Simulation summary

Ti₈Ir₂Ga (C2/m) by MACE-MPA-0 (machine-learned potential) => bulk modulus B 139 GPa
Zr12PdIn3 (P4/mmm) by PET-OMat-S (machine-learned potential) => bulk modulus B 92 GPa
IrGe2 (Fm-3m) by PET-OMAD-S (machine-learned potential) => bulk modulus B 161 GPa
calcium orthogermanate (Fddd) by r2SCAN => bulk modulus B 101 GPa
ScZr2Bi (Cmcm) by PET-OMAD-S (machine-learned potential) => bulk modulus B 77 GPa
Ti₃Pt₂NiAl₃ (P-62m) by HSE06 => bulk modulus B 172 GPa
Rb₃AuI₂ (I4/mmm) by PBEsol => bulk modulus B 11 GPa
BeZn₃Se₂S₂ (Cmm2) by HSE06 => bulk modulus B 73 GPa
Nb₃CoBi (P2₁/m) by r2SCAN => bulk modulus B 140 GPa
BaZn2Ge2O7 (Cmcm) by MACE-MPA-0 (machine-learned potential) => bulk modulus B 81 GPa
BaCa5As6 (Amm2) by PET-OMat-S (machine-learned potential) => bulk modulus B 41 GPa
Ag₇Al₃ (Pmm2) by PET-MAD-S 1.6 (machine-learned potential) => bulk modulus B 87 GPa
RbLiRhF6 (P312) by SevenNet-0+D3(BJ) (machine-learned potential) => bulk modulus B 29 GPa
Y₂CuAl₃ (P3m1) by PBEsol => bulk modulus B 79 GPa
SrSiS₃ (Pm-3m) by SevenNet-l3i5 (machine-learned potential) => bulk modulus B 64 GPa
Pt7ZnCu (P312) by r2SCAN => bulk modulus B 244 GPa